otherwise H-capped GaN(0001) (in-plane strain ε = −1.5%), reaction NH3(g) + CH3* → NH2* + CH4(g) (exchange with a surface group; the molecule's H atom bonds to the surface group's C atom, and the rest of the molecule stays on the surface) at a surface Ga atom, H on three top atoms in four, a neighbouring Ga bears H, 1.02 nm² cell; RPBE//r2SCAN+rVV10 (remark: not checked against measurements); activation barrier (from the adsorbed state): 1.49 eV; transition-state energy (relative to the separated reactants): 0.35 eV; reverse barrier (from the adsorbed products): 0.36 eV
aluminum substituting for indium together with added fluorine near the amorphous HfO2/amorphous In2O3 interface, 6.7 Å into the amorphous In2O3 from interface 1; HISS (remark: one site in one model; includes a wider rearrangement of the stack; not checked against measurements); passivation reaction energy (negative if exothermic) exchanging atoms with F2 molecules (Fermi level at mid-gap of amorphous In2O3): -3.13 eV; passivation reaction energy (negative if exothermic) from HF, releasing 1/2 H2 (Fermi level at mid-gap of amorphous In2O3): -0.09 eV
HCl-modified H-Si(111) (originally one H on each top Si, 0.9 HCl/nm² added), recoil ejection of H from the surface, kick along the outward normal to the H atom, which has 1 H-Si bond to the surface and is outermost, 1.15 nm² cell at 0 K, one trajectory after a recoil of 3.593 eV; r2SCAN molecular dynamics; kinetic energy of the H along the normal (at 2.18 fs): 2.47 eV; kinetic energy of the H along the normal (at 5.1 fs): 1.07 eV; kinetic energy of the H along the normal (at 9.62 fs): 0.47 eV; kinetic energy of the H along the normal (at 15.06 fs): 0.25 eV
zinc-blende ZnS(110), with one H2S for each top Zn, a third of them split into SH and H, recoil ejection of Zn(SH) from the surface, kick along the outward normal to the group Zn(SH) as a whole, which has 3 Zn-S bonds to the surface and whose Zn lies 2.71 Å below the highest atom, 1.22 nm² cell at 0 K, one trajectory after a recoil of 10.83 eV; r2SCAN molecular dynamics; force pulling the Zn(SH) back (at 92.92 fs): 1.86 eV/Å; force pulling the Zn(SH) back (at 112.72 fs): 1.75 eV/Å; force pulling the Zn(SH) back (at 134.72 fs): 1.28 eV/Å; force pulling the Zn(SH) back (at 161.12 fs): 1.03 eV/Å; force pulling the Zn(SH) back (at 191.92 fs): 0.75 eV/Å; force pulling the Zn(SH) back (at 229.32 fs): 0.48 eV/Å
a-InGaZnO4 model prepared by cooling at 3 K/ps, Ga atom (bonded to 4 O; to 5 O without the defect; 2.09 Å from the defect) at an O vacancy (charge +2; the missing O was bonded to 2 Ga and 2 Zn; nearest metals Ga at 2.1 Å, Zn at 2.2 Å, Zn at 2.3 Å, Ga at 2.4 Å and In at 3.4 Å); HSE06 on r2SCAN geometries (remark: such values missed their lab check; a learned potential made the glass); quadrupole coupling C_Q of ⁷¹Ga: 24.3 MHz
wurtzite AlN (P63mc, #186), C-Hf pair (CN–HfAl), charge +1, spin 1/2, about C3v symmetry, nucleus: Al with 3 N at 1.87 to 1.89 Å and 1 C at 1.97 Å, 1.97 Å from the atom with the most spin, mean of 3 alike; hybrid DFT (HSE06) (remark: the isotropic part lacks core polarization); isotropic ²⁷Al hyperfine coupling a: -23.6 MHz; axial ²⁷Al hyperfine coupling b (A∥ = a + 2b): 1.85 MHz
an extra Ru atom in amorphous Ge2As3Se5, charge +4, Fermi level at mid-gap, mean over cells' lowest sites; r2SCAN+rVV10 on r2SCAN geometries (remark: not checked against measurements; a learned potential made the glass; charge or spin leaves the guest in some cells; the guest binds to a flaw of the glass in some cells); solution energy (against bulk Ru): 3.49 eV; solution energy (against a free Ru atom): -3.18 eV
sapphire (Al2O3), Cu in an interstitial position (Cu(i)), charge +2, 1 unpaired electron; DFT (PBEsol) (remark: sensitive to a small gap between the defect's levels); stretching force constant between Cu and O (the 2 nearest O): 7.9 eV/Å²; stretching force constant between Cu and O (the 3rd to 4th nearest O): 7.1 eV/Å²; stretching force constant between Cu and O (the 5th to 6th nearest O): 4.6 eV/Å²; stretching force constant between Cu and Al (the 2 nearest Al): 9.2 eV/Å²
amorphous multicomponent oxide with In, Ga and Zn cations in a mole ratio of 1:4:1, O atom (neighbours Ga at 1.81 Å (which has 4 O), Ga at 1.92 Å (5 O), In at 2.15 Å (6 O)), defect-free, quenched sample 6, 1 eV broadening, energy scale calibrated to ZnO's measured peak; r2SCAN with half a core hole (remark: such values missed their lab check; a learned potential made the glass); onset of the O K-edge absorption (where the cross-section reaches 0.25 Mb): 532.27 eV; centroid of the O K-edge absorption (over 528 to 548 eV): 539.10 eV; peak energy of the O K-edge absorption (1st of 4 peaks): 534.6 eV; peak energy of the O K-edge absorption (2nd of 4 peaks): 537.0 eV; peak energy of the O K-edge absorption (3rd of 4 peaks): 539.8 eV; peak energy of the O K-edge absorption (4th of 4 peaks): 542.8 eV
α-AlF3 (11-20), ligand transfer F* + SiHCl(CH3)2 → Cl* + SiHF(CH3)2, which hands Cl to a top Al atom (originally bonded to 5 F), 1.39 nm² cell; ωB97M-V//r2SCAN+rVV10 (remark: r2SCAN+rVV10 missed its lab check on barriers; a lower path may exist); activation barrier (from the adsorbed state): 0.75 eV; transition-state energy (relative to the separated reactants): -0.28 eV; reverse barrier (from the adsorbed products): 0.47 eV
antiferrodistortive SrTiO3, Tc atom occupying a Ti lattice site (TcTi), charge 0, spin 3/2, about C1 symmetry, nucleus: Tc with 6 O at 1.97 to 2.00 Å, part of the defect and with the most spin; r2SCAN on HSE06 geometries (remark: some of the distortion may be the host's own); net spin on the atom (in its Voronoi cell): 2.081 electrons
oxidative addition IrH(PF3)3(g) + NH3(g) → IrH2(NH2)(PF3)3(g); ωB97X-D3(BJ); Hirshfeld charge on the Ir in the first reactant: -0.23 e; N-H distance (reacting bond in the second reactant): 1.01 Å; N-H Mayer bond order (reacting bond in the second reactant): 1.00; Hirshfeld charge on the N in the second reactant: -0.33 e